Simulation summary

- LiSr3Ca2YMg11N12 (No. 8): DFT (r2SCAN) modulus of rigidity 81 GPa, elastic modulus 194 GPa
- Hf2Pt2AlSb (No. 115): DFT (r2SCAN) modulus of rigidity 73 GPa, elastic modulus 189 GPa
- Sr5Ge2Te2 (No. 64): DFT (r2SCAN) modulus of rigidity 25 GPa, elastic modulus 61 GPa
- 1T-platinum diselenide (No. 164): r2SCAN+rVV10 modulus of rigidity 30 GPa, elastic modulus 75 GPa
- ScMoGe (No. 139): DFT (r2SCAN) modulus of rigidity 44 GPa, elastic modulus 118 GPa
- MoGa2 (No. 70): DFT (r2SCAN) modulus of rigidity 67 GPa, elastic modulus 176 GPa
- MgNiAl6Nb2V6O32 (No. 146): r2SCAN+rVV10 modulus of rigidity 40 GPa, elastic modulus 100 GPa
- Al4HfCSe6 (No. 216): DFT (r2SCAN) modulus of rigidity 34 GPa, elastic modulus 88 GPa